Computed values

* SnGeSi<sub>2</sub>O<sub>8</sub> in C2: r2SCAN (remark: doubtful: it includes the strain energy of another functional's geometry) energy of mixing from SnSiO4 and GeSiO4 in the C2221 structure 0.707 meV/atom